Computed values

| Compound | Space group | Case | Theory | Remark | Result |
|---|---|---|---|---|---|
| C on O's site near the interface of amorphous Al2O3 on β-Ga2O3(-201) | - | 0.8 Å into the β-Ga2O3 from interface 1 | HISS | one site in one model; includes a wider rearrangement of the stack; the same calculation in HSE06 missed its lab check | E(+4/0) − E_V(β-Ga2O3) 3.54 eV |
| monoclinic zirconium dioxide | - | Ru_Zr defect, charge -3, spin 1/2, about C1 symmetry, nucleus: Zr with 7 O at 1.98 to 2.30 Å, 3.65 Å from the atom with the most spin | HSE06 | hardly checked against measurements for such a metal; this charge is never the stable one; the isotropic part lacks core polarization | b(⁹¹Zr) (axial hf coupling, A∥ = a + 2b) -0.43 MHz |
| amorphous In-Zn oxide (In:Zn = 1:3) | - | O atom (bonded to 2 In and 2 Zn; to 1 In and 2 Zn without the defect; 3.35 Å from the defect) at interstitial H (charge +1; as a hydroxyl; nearest metals Zn at 2.4 Å, Zn at 2.5 Å, In at 2.6 Å, In at 2.9 Å and Zn at 2.9 Å) | r²SCAN | such values missed their lab check; a learned potential made the glass; includes a lasting rearrangement of the glass | ¹⁷O quadrupole coupling constant (C_Q) 2.96 MHz; quadrupolar asymmetry parameter η_Q 0.39 |
| non-crystalline In–Ga–Zn oxide with [In]:[Ga]:[Zn] = 1:4:1 | - | Zn atom (neighbours O at 1.90, 1.96, 1.98 and 2.10 Å; nearest metal Ga at 2.89 Å; 2.66 Å from the defect) at an O vacancy (charge +2; the missing O was bonded to 2 Ga and 1 Zn; nearest metals Ga at 1.6 Å, Ga at 2.4 Å, Zn at 2.7 Å, Ga at 3.0 Å and Ga at 3.5 Å) | LAK ΔSCF on r2SCAN geometries | not checked against measurements; a learned potential made the glass; includes a lasting rearrangement of the glass; without the cell's charged background, about 0.2 eV higher per unit of positive charge | Zn 2p binding energy relative to the average for zinc in the defect-free film 0.72 eV |
| HfSiO4 | I41/amd | Ce on Hf's site | HSE06 | not checked against measurements | luminescence band width at 300 K for capture of a hole by the defect with charge -1 0.72 eV |
| bare rutile SnO2(110) | - | ordered monolayer of the phosphonic acid C2H7O3P (R-PO(OH)2 → RPO3H* + H*, R = ethyl, H* on a surface anion), 3.11 molecules per nm², 2 per cell | r2SCAN+rVV10 on rev-vdW-DF2 geometries | not checked against measurements; sensitive to the slab's thickness; a proton has passed between the heads, so the equation gives their average form | reaction energy per molecule relative to the uncoated surface and gas-phase molecules (negative = favorable) -3.81 eV |
| fluorinated wurtzite ZnO (10-10) surface with an F coverage of 11.9 nm⁻² | - | ligand transfer F* + MoO2Cl2 → Cl* + MoO2FCl, which hands Cl to a top Zn atom (originally bonded to 4 F and 1 O), 1.34 nm² cell | rev-vdW-DF2//r2SCAN+rVV10 | not checked against measurements; the surface is metastable, as it has a lower form | lowest bound-state energy found, referenced to the separated reactants -1.19 eV |
| V_O defect in the interface region of GeO2 on Ge(111) | - | 3.0 Å into the amorphous GeO2 from interface 1, at a site bonded to 2 Ge | HISS | one site in one model; one charge is only metastable; not converged with the cell's size; the same calculation in HSE06 missed its lab check | energy of the +2/0 charge transition level above the valence-band maximum of germanium -0.81 eV |
| α-cristobalite SiO2(101) with 4.9 single silanols per nm² | - | reaction O-AlMe2* + H2O2 → O-AlMe(OOH)* + CH4 (co-reactant's ligand exchange; following O-H* + AlMe3 → O-AlMe2* + CH4; the grafted Al is bonded to one O and one OH of the surface), 1.63 nm² cell | r2SCAN+rVV10 | charges from the smooth valence density | transition-state Bader charge of the reacting aluminum atom 2.39 e; transition-state Bader charge of the reacting carbon atom -0.68 e |
| aqueous cleavage of the Si-O bond of Si(OH)3-OAs(OH)2 (a cluster model of arsenic-doped oxide) by HF with HCl | - | 3 further explicit waters, etchant at 1 mol/L, its parts already together, associative path | ωB97M-V/SMD//B3LYP-D4 | this method missed its lab check | E_el(INT3, adduct) − E_el(separated reactants) -65.6 kJ mol⁻¹; TS4 electronic energy relative to infinitely separated reactants (Si-O bond scission) -51.9 kJ mol⁻¹; electronic energy of the post-reaction complex with respect to the separated reactants -86.4 kJ mol⁻¹ |
| unimolecular decomposition of CrOCl4(g) to CrOCl3(g) and Cl(g) | - | - | CCSD(T)//ωB97X-D3(BJ) | not checked against measurements; some of this molecule's thresholds have a large triples correction | BDE at 0 K 0.48 eV |
| tetragonal Ta4N5 | I4/m, #87 | Ge_Ta defect | PBEsol on r2SCAN geometries | not checked against measurements | Ge impurity formation energy, referenced to bulk Ge and bulk Ta 4.58 eV |
| cubic aluminum antimonide | F-43m, #216 | Cd substituting for Al at the Sb core of a 30° Shockley partial, Burgers vector 1/6⟨112⟩, line along ⟨110⟩, glide plane (111), core structure: glide set, with its core atoms paired along the line, one defect per 17.5 Å of line | r²SCAN | this method missed its lab check in Si; includes the potential of a charged line, which depends on the cell | defect–dislocation binding energy for q = -1, positive for attraction 0.43 eV |
| α-aluminum oxide | R-3c, #167 | (C_Al–Vac_O) defect complex, net spin 1 μB at charge +2 and 0 μB at charge +1 | r²SCAN | one charge is never the lowest (negative U); a lower electronic state was found; one vibration describes it poorly; such values missed their lab check | Huang–Rhys factor S for relaxation in charge state +2 from the geometry of charge state +1 21; effective phonon energy ħΩ in charge state +2, along the +2/+1 configuration coordinate 95 meV; Huang–Rhys factor S for relaxation in charge state +1 from the geometry of charge state +2 53; effective phonon energy ħΩ in charge state +1, along the +2/+1 configuration coordinate 57 meV; photoluminescence linewidth at 0 K for recombination of a conduction-band electron with the defect in charge state +2 0.58 eV |
| transition state of the gas-phase protolysis Al(CH3CH(CH3)O)(CH3)2 + PH3 → Al(CH3CH(CH3)O)(CH3)(PH2) + CH4 | - | singlet path | ωB97X-D3(BJ) | - | interatomic distance R(Al-C) of the cleaving bond 2.08 Å; Al–C Mayer BO (bond being broken) 0.70; interatomic distance R(H-P) of the cleaving bond 1.77 Å; H–P Mayer BO (bond being broken) 0.45; distance between the Al and P atoms of the bond being made 2.50 Å; Mayer bond order between the bond-forming Al and P atoms 0.54 |
| amorphous Ga2O3 | - | O atom (bonded to 3 Ga; 3.12 Å from the defect) at interstitial H (charge +1; as a hydroxyl; nearest metals Ga at 2.5 Å, Ga at 2.5 Å, Ga at 2.7 Å, Ga at 2.9 Å and Ga at 3.1 Å) | r²SCAN | such values missed their lab check; a learned potential made the glass | ¹⁷O quadrupole coupling constant (C_Q) 5.87 MHz; quadrupolar asymmetry parameter η_Q 0.14 |
| WO2Cl2(ads) → WO2Cl(ads) + Cl(ads) on Si-terminated tetragonal WSi2(112), CH3-precovered at 4.8 nm⁻² | - | 1.24 nm² cell | r2SCAN+rVV10//rev-vdW-DF2 | the same calculation in rev-vdW-DF2 missed its lab check on clean surfaces' barriers; the barrier may be far too high, as the path may not begin at the reactant's lowest pose; the saddle has no imaginary mode on a rigid slab; the surface itself rearranges; the layer rearranges into a higher form than its reference, and a lower one may exist | apparent activation energy relative to the gas-phase reactant -0.03 eV; TS energy shift, covered minus clean surface, gas-referenced 2.51 eV |
| hydroxylated bixbyite In2O3(111) (3.4 bridging OH nm⁻²) | - | reaction O-SnMe3* + H2O → O-SnMe2(OH)* + CH4 (co-reactant's ligand exchange; following O-H* + SnMe4 → O-SnMe3* + CH4; the grafted Sn is bonded to one O of the surface), 1.78 nm² cell | ωB97M-V//r2SCAN+rVV10 | not checked against measurements | adsorption energy prior to reaction, negative for binding -1.01 eV; net reaction energy including product desorption, from separated reactants to separated products -0.66 eV; energy of the separated products relative to the separated reactants, at the best site found -0.99 eV; reaction energy to the adsorbed product state, referenced to the separated reactants, before desorption -0.98 eV; energy required to desorb the gaseous product 0.32 eV |
| wet-chemical oxidation of the Ge-Si bond in native-oxide-capped SiGe (Ge(OSiH3)(SiH3)2-SiH3 cluster) by aqueous H2O2 | - | 3 further explicit waters, etchant at 1 mol/L, multistep oxidation | LC-ωPBE-D3(BJ)/SMD//B3LYP-D4 | this method missed its lab check; the change with temperature is unreliable; ωB97M-V's barriers for Ge and SiGe are far above those from measured etch rates | log10 of the per-bond transition state theory rate in s⁻¹ at 80 °C in 1 M etchant -7.2 |
| tungsten impurity at the CSL Σ9 (221)[1-10] symmetric tilt boundary in fcc iridium | - | substituting on the most open Ir site, one solute atom per 0.89 nm² | r²SCAN | this method missed its lab check | energy change on moving the solute from a substitutional site in bulk Ir to the segregation site 0.18 eV |
| interstitial O near the interface of amorphous Al2O3 on amorphous InGaZn4O7 | - | 6.7 Å into the amorphous InGaZn4O7 from interface 1, bonded to 2 O at charge +2, bonded to 1 Ga + 1 In + 2 Zn at charge -2 | r²SCAN | one site in one model; one charge is only metastable; the glass itself may hold the carrier; the same calculation in HSE06 missed its lab check | Fermi level above the amorphous InGaZn4O7 VBM at which charge states +2 and +1 have equal formation energy -0.16 eV; Fermi level above the amorphous InGaZn4O7 VBM at which charge states +2 and 0 have equal formation energy -0.04 eV |
| P-O bond-breaking step in PSG wet etching by water alone (cluster model PO(OH)2-OSi(OH)3) | - | 3 further explicit waters, in pure water, associative path | PBE0-D3(BJ)/SMD//B3LYP-D4 | this method missed its lab check | Gibbs free energy of the product complex relative to the separated reactants at 25 °C -21.3 kJ mol⁻¹ |
| (-111)-oriented monoclinic HfO2 after surface hydroxylation (2.3 × 10¹⁴ terminal and 2.3 × 10¹⁴ bridging OH groups/cm²) | - | adsorbed product of the step Ni(CO)4 → Ni(CO)3* + CO, coverage 0.76 per nm² | r2SCAN on r2SCAN+rVV10 geometries | the product may have lower forms | ΔE_vac relative to the adsorbate-free surface 0.30 eV |
| non-crystalline In–Ga–Zn oxide with [In]:[Ga]:[Zn] = 2:1:1 | - | In atom (bonded to 6 O; 2.56 Å from the defect) at interstitial H (charge +1; as a hydroxyl; nearest metals Zn at 2.5 Å, In at 2.6 Å, Zn at 2.7 Å, Ga at 2.9 Å and Zn at 2.9 Å) | HSE06 on r2SCAN geometries | such values missed their lab check, which had only other elements; a learned potential made the glass; includes a lasting rearrangement of the glass | nuclear quadrupole interaction constant C_Q(¹¹⁵In) 198 MHz |
| the aqueous cleavage of the Si-Si bond of SiF3-Si(SiH3)2GeH3 (a cluster model of SiGe) by F⁻ | - | 3 further explicit waters, etchant at 1 mol/L, associative path | PBE0-D3(BJ)/SMD//B3LYP-D4 | this method missed its lab check; in ωB97M-V/SMD it lies below a neighboring minimum, so is no barrier from that side | Gibbs free energy change at 25 °C from the separated reactants to transition state 4 (in which 2 H transfers occur) 4.1 kJ mol⁻¹ |
| H_i defect in amorphous In-Sn oxide, cation ratio In:Sn = 9:1 | - | 153-atom sample no. 1 | HSE06 + transition-state theory with r2SCAN prefactors | a learned potential made the glass; the activation energy is too high, to judge by measurements on In-Ga-Zn oxides | log₁₀ D_q (cm² s⁻¹), q = +1, at 100 °C -18.3; log₁₀ D_q (cm² s⁻¹), q = +1, at 200 °C -14.6; log₁₀ D_q (cm² s⁻¹), q = +1, at 300 °C -12.2; log₁₀ D_q (cm² s⁻¹), q = +1, at 400 °C -10.5 |
| hexagonal ruthenium | P63/mmc, #194 | Pt randomly substituted for Ru, 3.1 per 100 lattice sites | PBEsol | - | density 13.0 g/cm^3; volume change relative to the perfect crystal with the same number of lattice sites (uncertainty at least 0.5 percentage points) 0.3 % |
| diamond cubic Si | Fd-3m | Al on Si's site next to Zn on Si's site, in its lowest form at each charge | HSE06 | - | change in defect formation energy at -1.5% volumetric strain under hydrostatic deformation, charge state 0 84 meV; change in defect formation energy at +1.5% volumetric strain under hydrostatic deformation, charge state 0 -90 meV; change in defect formation energy at -2% biaxial strain in the (001) plane, most favorable orientation, charge state 0 -13 meV; change in defect formation energy at +2% biaxial strain in the (001) plane, most favorable orientation, charge state 0 -244 meV; change in defect formation energy at -1% strain under uniaxial stress along [110] for charge state 0, most favorable orientation -30 meV; change in defect formation energy at +1% strain under uniaxial stress along [110] for charge state 0, most favorable orientation -111 meV |
| cubic yttria | - | (F_O–Vac_Y) defect complex, charge -1, spin 1/2, on the Y site with 6 O at a mean 2.28 Å, about C1 symmetry, nucleus: Y with 6 O at 2.21 to 2.37 Å, 2.28 Å from the atom with the most spin | r2SCAN on HSE06 geometries | this charge is never the stable one | atomic spin population (Voronoi partitioning) -0.011 electrons |
| bare TiC(100) | - | etch step CF4(g) → CF3 (near the surface, with no covalent bond to it) + F (on 1 Ti) (CF4 breaking its C-F bond), 1.21 nm² cell | r2SCAN+rVV10 | not checked against measurements | pre-reaction adsorption energy, negative for a bound state -0.28 eV; reaction energy referenced to the separated reactants 1.01 eV; overall reaction energy of the same dissociative step from non-interacting reactants to the most stable final state found (which may not be bonded as written) 0.37 eV |
| Ta3 cluster adsorbed on monolayer WS2 | - | lowest form found, unreacted with the surface | r2SCAN+rVV10 | this method missed its lab check; the intact adatom is only metastable; rests on an intact structure that is metastable against reacting with the surface | E_b/n relative to isolated adatoms (positive = attractive) 2.36 eV |
| gaseous MgCl(NEtMe) | - | name: chloro(ethylmethylamido)magnesium | ωB97X-D3(BJ) | - | ZPE correction 3.033 eV |